Q: What does r²SCAN give for Si_W-V_W pair in WSi2 (I4/mmm) (remark: not checked against measurements; may not be converged with the cell's size)?
A: The pair binding energy (W vacancy and Si on W's site, isolated defects minus complex) is 0.44 eV.

Q: What does r2SCAN+rVV10 give for vanadium on Mo's site beside O on Se's site in free-standing monolayer 2H-MoSe2 (remark: not checked against measurements)?
A: The pair binding energy (neutral pair from neutral constituents, isolated defects minus complex) is 0.23 eV.

Q: What does r2SCAN+rVV10 give for Ru_Mo with adjacent adsorbed H in monolayer 2H-MoS2 without substrate (remark: not checked against measurements)?
A: The pair binding energy (neutral pair from neutral constituents, isolated defects minus complex) is 1.37 eV.

Task: estimate the GGA-PBEsol result for the Lu self-interstitial in LuSi (Cmcm) (remark: not checked against measurements; its lowest form is Lu on Si's site plus Si interstitial).
Answer: pair binding energy (Lu on Si's site and Si interstitial, isolated defects minus complex) 1.28 eV